Q: What does DD-PBE0 on HSE06 geometries give for the carbon-chlorine pair (C_{O}–Cl_{O}) in monoclinic ZrO₂ (space group P2₁/c, monoclinic) (charge -2, spin 1/2, on the O site with 4 Zr at a mean 2.21 Å and the O site with 3 Zr at a mean 2.09 Å, about C1 symmetry, nucleus: Zr with 6 O at 2.11 to 2.28 Å and 1 Cl at 2.41 Å, with the most spin) (remark: not checked against measurements)?
A: The quadrupole coupling eQVzz/h of ⁹¹Zr is -23.9 MHz.

Task: estimate the r2SCAN on HSE06 geometries result for Sb on Hf's site in HfZrO4 (space group Pc) (polar orthorhombic phase, Hf and Zr in alternate (001) planes, charge 0, spin 1/2, about C1 symmetry, nucleus: Zr with 7 O at 2.05 to 2.31 Å, 3.6 Å from the atom with the most spin) (remark: this charge is never the stable one).
Answer: quadrupole coupling eQVzz/h of ⁹¹Zr -21.6 MHz and net spin on the atom (in its Voronoi cell) 0.007 electrons